DFT results

AgHgPSe4 in Pc
functional: DFT (PBEsol)
remark: doubtful
static dielectric constant: 16.0

Cd₂Br₃Cl₃ in C2, under 0.5 GPa
functional: r2SCAN meta-GGA
static dielectric constant: 7.0

Ba₂Ga₂Al₂Se₃S₅ in P1
functional: r2SCAN meta-GGA
static dielectric constant: 8.4

barium aluminum niobate (Ba₂AlNbO₆) in Fm3̄m, under 1.5 GPa
functional: DFT (PBEsol)
static dielectric constant: 25.1